First-principles data

compound & space group & system & functional & remark & result \\
\hline
Pca2₁ Hf₀.₅Zr₀.₅O₂ with 6.25% Ga on cation sites, compensated by vacancies on 1.56% of O sites & - & (001) film at 0% biaxial strain, one quasi-random Hf15Zr15Ga2O63 cell, single domain, axis 1 the long one and 3 along the polarization as counted from fluorite & r2SCAN+rVV10 & not checked against measurements & effective piezoelectric coefficient d33,f of a clamped film along the film normal -3.11 pm/V \\
low-density amorphous InGaZnO₄ (5.53 g/cm³) & - & O vacancy holding one H (charge 0; as H on metal; the missing O was bonded to 2 In and 1 Ga; nearest metals In at 1.9 Å, Ga at 2.0 Å, In at 2.2 Å, Zn at 3.9 Å and Zn at 3.9 Å) & DFT (r2SCAN) & not checked against measurements; a learned potential made the glass; this form is never the stable one in HSE06 & standard deviation of the full EPR spectrum due to In, Ga and H hyperfine splittings 314.2 mT; standard deviation σ of the entire In, Ga and H hyperfine pattern in ESR after removing the nucleus with the largest contribution 183.5 mT; spin participation ratio (as a fraction of a cell of about 170 atoms) 0.052 \\
isolated neutral N–Os diatomic system & - & lowest electronic state found, the interaction energy over the bare nuclei's repulsion & scalar-relativistic r2SCAN & not checked against measurements; lacks spin-orbit coupling, which matters here & screening function at an interatomic distance of 1.4 Å -0.000669; screening function at an interatomic distance of 1.5 Å -0.00105 \\
bare W(110) & - & surface W atom (bonded to H and 10 W, and to Si of the adsorbate; 0.1 Å above the adsorbate-free surface's top heavy atom; one of 4 alike) beside reacted Si2H6 (split into 2 × SiH3 (on W)), coverage 0.88 per nm² & RPBE ΔSCF on r2SCAN+rVV10 geometries & its lab check passed, but had no case like this; other products may be lower & Fermi-referenced W 4f7/2 XPS binding energy calibrated to a single measured peak 31.10 eV; W 4f7/2 chemical shift referenced to the substrate's own W 4f7/2 line -0.29 eV \\
a free-standing (110) film of 8 cation layers cut from anatase (I41/amd) TiO2 & - & bare & r2SCAN+rVV10 & this method missed its lab check & (d_1,2 − d_bulk)/d_bulk for cation planes numbered from the surface (mean over both sides of the slab) -42.7 %; (d_2,3 − d_bulk)/d_bulk for cation planes numbered from the surface (mean over both sides of the slab) 27.9 %; (d_3,4 − d_bulk)/d_bulk for cation planes numbered from the surface (mean over both sides of the slab) -19.5 %; (d_4,5 − d_bulk)/d_bulk for cation planes numbered from the surface (mean over both sides of the slab) 18.5 % \\
tin-doped 4H-SiC (P6_3mc) containing 3.0×10²¹ cm⁻³ of substitutional Sn_Si (6.25% of that sublattice) & - & periodic array of neutral dopants, site beside 4 C (hexagonal), at the undoped r2SCAN lattice, site symmetry 3m, no spin-orbit coupling & HSE06 on r2SCAN geometries & not checked against measurements & calculated host bandgap before doping 3.137 eV \\
interstitial O atom in the vicinity of the a-HfO₂/a-In₃GaZn₂O₈ interface & - & 1.8 Å into the amorphous In3GaZn2O8 from interface 1, bonded to 1 Hf + 1 In + 1 O at charge +2, bonded to 2 Hf + 1 Zn at charge -2 & hybrid DFT (HSE06) & one site in one model; its depth differs with its charge & net spin moment of the cell at charge -1 1 μ_B; distance from the O atom to its nearest bonded neighbor, Zn, in the -1 charge state 2.086 Å; IAO charge on the oxygen atom (q = -1) -0.65 e; largest atomic Hirshfeld spin population, on O, charge state -1 0.79 μ_B \\
o-HfO₂ & Pca2₁, No. 29 & erbium substitutional on hafnium, with the pure elements as reservoirs & r2SCAN with HSE06 band edges & the guest's 4f shell is frozen; not checked against measurements & defect formation energy with EF halfway between the VBM and CBM 0.59 eV; defect charge state q (EF at midgap) -1 e \\
amorphous organosilicate dielectric (SiCOH) averaging 0.67 methyl groups per silicon atom (simulated as Si₂₇C₁₈O₄₅H₅₄) & - & one N2 molecule, at one cell's bottleneck, centred 1.9 Å from the nearest atom of the undisturbed glass, closest contact N to H 2.29 Å & r2SCAN on r2SCAN+rVV10 geometries & not checked against measurements; the glass is a bond-switching model & activation energy for permeation, from the gas phase to the top of the easiest path through the glass 0.74 eV; energy barrier for diffusion along the easiest path through the glass (highest point minus lowest-energy site) 0.72 eV \\
polar orthorhombic (Pca21) HfO2 with Si on 6.25% of the cation sites & - & (001) film at +1% biaxial strain, one quasi-random Hf30Si2O64 cell, single domain, axis 1 the long one and 3 along the polarization as counted from fluorite & DFT (LDA) & not checked against measurements & stiffness tensor element c11 306 GPa; stiffness tensor element c22 384 GPa; stiffness tensor element c33 391 GPa; stiffness tensor element c23 142 GPa; stiffness tensor element c13 111 GPa; stiffness tensor element c12 119 GPa \\
α-cristobalite SiO2(101) with 4.9 F per nm² & - & - & r2SCAN ΔSCF on r2SCAN+rVV10 geometries & its lab check passed, but had no case like this & Si 2p3/2 binding energy (interior line, about 4 Å deep, referenced to the vacuum level, calibrated to one measured line) 109.78 eV; O 1s binding energy (interior line, about 4 Å deep, referenced to the vacuum level, calibrated to one measured line) 538.98 eV \\
native copper oxide modeled as Cu₂O(100) with 5.6 bridging OH nm⁻² & - & pentakis(dimethylamido)tantalum adsorbed, 1.43 nm² cell & transition-state theory on r2SCAN+rVV10 & not checked against measurements & Ea(molecular desorption, 250 °C) in the Arrhenius rate law 1.15 eV; log10 of the prefactor of molecular desorption in s⁻¹ at 250 °C 18.8; log10[k_des,mol (s⁻¹)] at 150 °C 5.1; log10[k_des,mol (s⁻¹)] at 250 °C 7.8; log10[k_des,mol (s⁻¹)] at 350 °C 9.5; log10[k_des,mol (s⁻¹)] at 450 °C 10.8 \\
reaction Mo((CH3)3CN)2(N(CH3)2)* → Mo((CH3)3CN)(N(CH3)2)* + (CH3)3CN* on Si-terminated tetragonal MoSi2(112) & - & - & harmonic transition-state theory on optB88-vdW//rev-vdW-DF2 & the same calculation in rev-vdW-DF2 missed its lab check on barriers; a lower path, on which other bonds change too, may exist & log10 of the rate constant of the forward reaction in s⁻¹ at 200 °C 2.3; log10 of the rate constant of the forward reaction in s⁻¹ at 300 °C 4.3; log10 of the rate constant of the forward reaction in s⁻¹ at 400 °C 5.7; lg(k_rev/s⁻¹) at 300 °C, site-normalised, unit coverages -4.0 \\
Si & - & complex formed by a platinum substitutional and a nitrogen substitutional, charge +1, C3v symmetry, atom: the defect's N, with 3 Si and 1 Pt as neighbours & DFT (r2SCAN) & - & on-site IFC along the stiffest principal axis (rest of the lattice fixed) 13.9 eV/Å²; intermediate principal value of the onsite force-constant tensor Φii (all other atoms clamped) 13.8 eV/Å²; on-site force constant along the softest direction (all other atoms fixed) 6.44 eV/Å² \\
anatase-phase TiO₂ with 1 Ti replaced by V and 1 O replaced by N in a cell of 8 formula units & - & lowest arrangement found, stress-free, space group Cm, the ideal anatase cell's axes a ≤ b, single domain at 0 K and fixed strain & DFT-PBEsol & the same calculation in r2SCAN+rVV10 missed its lab check & dielectric constant along b between fields of ±1 MV/cm 59.3; P_ind along b (E = 1 MV/cm, stiffer sense) 5.06 μC/cm²; ESD at 1 MV/cm along b (stiffer bias polarity) 2.47 J/cm³; P_ind along b at 1 MV/cm (softer field polarity) 5.27 μC/cm²; charged energy density for a b-axis field of 1 MV/cm with the dielectrically softer polarity 2.61 J/cm³ \\
cubic diamond (C) & - & lithium substitutional, charge +1, 2 unpaired electrons, Li relaxed off the site & DFT (r2SCAN) & rough, as an atom is too loosely held to be harmonic & smallest eigenvalue of the on-site force-constant matrix of Li 1.7 eV/Å²; intermediate principal on-site spring constant k_mid of lithium 19.3 eV/Å²; on-site force constant of Li along the stiffest direction 19.5 eV/Å² \\
Mo(cyclo[C(CHCH3)CHCHCHCH])(EtCp) adsorbed on Mo(110) & - & - & optB88-vdW//rev-vdW-DF2 & the same calculation in rev-vdW-DF2 missed its lab check & formation energy referenced to solid Mo and gas-phase CH₄ and H₂ 10.42 eV \\
bulk ZnF2 & P42/mnm & etch reaction ZnF2(s) + C2H6(g) → ZnF(C2H5)(g) + HF(g) & rev-vdW-DF2//r2SCAN+rVV10 & only r2SCAN+rVV10 has a lab check's verdict & ΔE_rxn per atom removed (overall reaction) 2.80 eV \\
F on O's site in amorphous In-Ga-Zn oxide (In:Ga:Zn = 1:3:6) & - & at an O site originally bonded to Ga at 1.87 Å, Ga at 1.95 Å, Zn at 1.99 Å, Zn at 2.33 Å & hybrid DFT (HSE06) & a learned potential made the glass; not checked against measurements; one site in one model & incorporation energy of ½F₂ into the O vacancy (initial charge 0, final charge +1, Fermi energy at the CBM, negative if exothermic) -4.25 eV; incorporation energy of ½F₂ into the O vacancy (initial charge +2, final charge +1, Fermi energy at the CBM, negative if exothermic) -4.29 eV \\
reaction Al(Me-amd)(CH3)* → Al(CH3)* + Me-amd* on Al-terminated RuAl(100) & - & Me-amd: N,N'-dimethylacetamidinate & r2SCAN+rVV10//rev-vdW-DF2 & the same calculation in rev-vdW-DF2 missed its lab check & reaction barrier measured from the adsorbed reactant 0.72 eV \\
4H-SiC & P63mc & Ni on Si's site, 4H polytype, charge 0, spin 1, on the hexagonal site of Si, about Cs symmetry, nucleus: C with 3 Si at 1.87 to 1.91 Å and 1 Ni at 1.95 Å, 1.95 Å from the atom with the most spin, mean of 2 alike & hybrid DFT (HSE06) & - & smallest-magnitude principal component of the carbon-13 HFC tensor 6.02 MHz; intermediate-magnitude principal value of the ¹³C hyperfine tensor -6.03 MHz; ¹³C hyperfine tensor eigenvalue with the largest absolute value 10.9 MHz; core-polarization contribution to the ¹³C isotropic hyperfine coupling constant 1.29 MHz \\
CHC(CF₃)O(ads) → CF₃CO(ads) + CH(ads) on Ir(211) & - & - & rev-vdW-DF2 & not checked against measurements & reaction energy with each species adsorbed separately -0.52 eV \\
gas-phase ion-pair process e⁻ + NiPr₂ → CH₃CHNCH(CH₃)₂⁺ + CH₃⁻ + e⁻ & - & parent molecule: diisopropylaminyl radical & PBE0-D3(BJ)//ωB97X-D3(BJ) & not checked against measurements & thermochemical reaction threshold ΔE(0 K) 9.23 eV \\
Ta & Im3̄m, No. 229 & vacancy-mediated jump of one Cr solute atom into an adjacent vacant Ta site, 2.86 Å jump with fractional vector 0.5, 0.5, 0.5 & DFT (r2SCAN) & not checked against measurements & migration barrier 0.83 eV \\
β-Si₃N₄(0001) (Cl: 6.0 nm⁻², NH: 6.0 nm⁻²) & - & etch step (*N)2(*NH)SiCl + HF(g) + NH3(g) → (*N)2(*NH)SiF + HCl(g) + NH3(g) (HF replacing Cl, with NH3 as the proton's relay), 1.50 nm² cell & HSE06-D3(BJ)//r2SCAN+rVV10 & one edge is a state of the slab's back; the saddle covers only a later part of the step & calculated thin-slab bandgap (transition state, surface states included) 4.84 eV \\
amorphous In-Ga-Zn oxide (In:Ga:Zn = 1:1:2) & - & O atom (neighbours Zn at 1.94 Å (which has 3 O), Ga at 1.97 Å (4 O), Zn at 2.00 Å (4 O), Zn at 2.06 Å (4 O); 2.47 Å from the defect) at an O vacancy (charge +1; the missing O was bonded to 2 In and 2 Zn; nearest metals Zn at 1.8 Å, In at 2.2 Å, In at 2.5 Å, Zn at 2.6 Å and Ga at 3.3 Å) & LAK on r2SCAN geometries & not checked against measurements; a learned potential made the glass; this form is never the stable one in HSE06 & isotropic component of the ¹⁷O hyperfine tensor -53.0 MHz; principal ¹⁷O hyperfine coupling constant of smallest magnitude -46.3 MHz; ¹⁷O HFC tensor principal value of intermediate magnitude -46.5 MHz; ¹⁷O hyperfine tensor eigenvalue of greatest magnitude -66.1 MHz \\
amorphous InGaZnO_x (In/Ga/Zn molar ratio 2/2/1) & - & In atom (bonded to 5 O; to 6 O without the defect; 2.80 Å from the defect) at interstitial H (charge -1; as a hydroxyl; nearest metals In at 2.5 Å, In at 2.7 Å, Ga at 2.8 Å, In at 2.8 Å and In at 2.9 Å) & HSE06 on r2SCAN geometries & such values missed their lab check, which had only other elements; a learned potential made the glass; metals trap two of the electrons, and in HSE06 such forms are almost never as stable as charge +1 & C_Q(¹¹⁵In) 327 MHz \\
amorphous Ga2O3 & - & O atom (bonded to 3 Ga; 3.99 Å from the defect) at an O vacancy holding one H (charge +1; as H on metal; the missing O was bonded to 3 Ga; nearest metals Ga at 1.8 Å, Ga at 1.8 Å, Ga at 2.6 Å, Ga at 3.1 Å and Ga at 3.4 Å) & DFT (r2SCAN) & such values missed their lab check; a learned potential made the glass & electric quadrupole coupling constant C_Q of the O-17 nucleus 5.99 MHz; quadrupole asymmetry parameter η 0.76 \\
gas-phase reaction IrHCl2 → IrCl + HCl & - & - & ωB97M-V//PBE0-D3(BJ) in PySCF & not checked against measurements; spin-orbit coupling is treated only roughly & heat of reaction at 298 K (ΔH, negative if exothermic) 208.4 kJ mol⁻¹ \\
tetragonal P42/nmc Hf₀.₅Zr₀.₅O₂ & - & clamped to the polar phase's (011) plane at -2% biaxial strain, in its own lowest orientation, one quasi-random Hf16Zr16O64 cell & r2SCAN+rVV10 & not checked against measurements & calculated bandgap energy 4.75 eV \\
HfRe2 & P63/mmc & r2SCAN structure & HSE06 + Boltzmann transport with a constant mean free path & the same calculation in r2SCAN missed its lab check & single-band carrier concentration at 295 K from the absolute value of the mean RH 13.1 ×10²² cm⁻³; Hall mobility at 295 K normalized to a 1 nm mean free path 0.379 cm2/V·s \\
H-covered Si0.75Ge0.25(001)-2×1, strained to the lattice of Si (−1.0%) & - & reaction H* + H* → H2(g) (recombinative desorption) at the two atoms of one dimer (Ge-H and Ge-H), 2.36 nm² cell & ωB97M-V//r2SCAN+rVV10 with a CCSD(T) cluster correction & r2SCAN+rVV10 missed its lab check on barriers; one random arrangement of the alloy & E_act 2.52 eV; reverse activation barrier measured from the adsorbed final state 1.01 eV \\